Calculated properties

rev-vdW-DF2//r2SCAN+rVV10 predicts that the reaction N-H* + Hf(NMe2)4 → N-Hf(NMe2)3* + HNMe2 (Hf(NMe2)4 = tetrakis(dimethylamido)hafnium) at a full inhibitor layer of 1,2,4-triazole (bound by triazole + NH2* → C2H2N3* + NH3; 3.4 per nm²), less one molecule per cell, on a-Si$_{3}$N$_{4}$ with an areal density of 4.3 per nm² for NH$_{2}$ and 4.3 per nm² for NH (supercell area of 1.16 nm²) (remark: not checked against measurements; its edge-sharing tetrahedra may be unusually reactive; one patch of a glass that a learned potential made; the slab has a lower form) has a transition-state energy relative to the separated reactants of 0.11 eV, an activation barrier from the adsorbed state of 1.17 eV, a TS energy on the inhibited surface relative to that on the uninhibited surface, each at its best site of 0.74 eV, a ΔE$_{r}$ for forming the adsorbed products from the non-interacting reactants of -0.04 eV and an overall reaction energy, separated reactants to separated products of -0.16 eV.
optB88-vdW//r2SCAN+rVV10 predicts that the reaction [C5H5N]H* + Hf(NMe2)4 → [C5H5N]Hf(NMe2)3* + HNMe2 (Hf(NMe2)4 = tetrakis(dimethylamido)hafnium) at a full inhibitor layer of pyridine (bound by pyridine + H* → C5H6N*; 1.4 per nm²) on amorphous TiO2 with 4.1 OH per nm² (1.46 nm² cell) (remark: not checked against measurements; a lower path may exist; one patch of a glass that a learned potential made; the reference layer relaxed to a lower form; the top may be a constrained point on the way into the layer) has a transition-state energy relative to the separated reactants of -0.74 eV.
optB88-vdW//r2SCAN+rVV10 predicts that the reaction O-H* + MoCl5 → O-MoCl4* + HCl at a full inhibitor layer of ethanol (bound by EtOH + OH* → C2H5O* + H2O; 5.9 per nm²) on a-HfO$_{2}$ slab with 6.7 surface OH per nm² (supercell area of 1.19 nm²) (remark: not checked against measurements; from a constrained structure, not a true saddle; one patch of a glass that a learned potential made) has a transition-state energy relative to the separated reactants of 0.21 eV, an activation barrier from the adsorbed state of 1.12 eV and a TS energy on the inhibited surface relative to that on the uninhibited surface, each at its best site of 2.10 eV.
rev-vdW-DF2//r2SCAN+rVV10 predicts that the reaction MoCl5 → MoCl4* + Cl* at a full inhibitor layer of butanethiol (bound by BuSH → C4H9S* + ½ H2; 5.9 per nm²) on bare Mo(110) (1.54 nm² cell) (remark: not checked against measurements; the inhibitors move aside, over an unknown barrier; the top may be a constrained point on the way into the layer) has a transition-state energy relative to the separated reactants of 0.75 eV.